Crystal & Symmetry & Case & Functional & Remark & Result \\
\hline
tetragonal FePd$_4$ & I4/m, #87 & - & r²SCAN & - & modulus of elasticity in shear 54 GPa; Young's modulus 147 GPa \\
tetragonal ScSnO & P4/nmm, #129 & (102) surface & r²SCAN & on (102), next to Sc and Sn & r2SCAN final-state (FS) energy of H$_2$ split into neighbouring adsorbates 0.27 eV \\
rhombohedral Y$_5$Zr$_3$N$_8$ & R$\bar{3}$m, #166 & neutral vacant N site (Va$_{\mathrm{N}}$) & r²SCAN & - & change in total supercell magnetisation on introducing a vacancy 0.00 Bohr magnetons \\
cubic V$_6$IrAl & Pm$\bar{3}$, #200 & - & r²SCAN & - & resistivity scaling figure of merit ρ$_0$ × λ 14.3 10⁻¹⁶ Ω m²; best-axis ρλ product 14.3 10⁻¹⁶ Ω m²; product of bulk resistivity and mean free path along the least favourable axis 14.3 10⁻¹⁶ Ω m²; signed spin polarisation of the current (majority +, minority −) 0.00 % \\
rhombohedral CdS$_2$O$_6$F$_2$ & R$\bar{3}$, #148 & - & r2SCAN+rVV10 & - & density 3.29 g/cc; ΔE vs. competing phases -35 meV atom⁻¹; atomisation energy per atom 4.02 eV atom⁻¹ \\
tetragonal MnCo$_2$Ga$_4$ & P4/mmm, #123 & (111) surface & r²SCAN & - & work function φ 4.32 eV \\
NaMnSi2O6 & C2/c & ion: Cu, by: interstitial, directions: 1 & a search for hops corrected in HSE06 (with a learned potential, which alone relaxed some or all structures) & here with no correction for the supercell's size & HSE06 migration barrier of interstitial Cu along the lowest-energy path 0.82 eV \\
Sr2PtZn3 & Fmmm & (111) surface & r²SCAN & - & r2SCAN-calculated energy of nondissociative adsorption of CH$_4$ -0.13 eV \\
SrPt4Si4 & I422 & (110) surface & r²SCAN & - & E$_{surf}$ 1.19 J m⁻² \\
triclinic Y$_{11}$WF$_{36}$ & P1, #1 & - & HSE06 & - & theoretical bandgap 3.91 eV \\
rhombohedral Sb$_2$TeS$_2$ & R3m, #160 & - & rev-vdW-DF2 & - & density 5.39 g/cc; ΔE vs. competing phases 25 meV atom⁻¹ \\
Ca3Ga2N4 & C2/c & - & TASK & - & TASK-calculated energy separation between the lowest direct gap and the fundamental gap 0.00 eV \\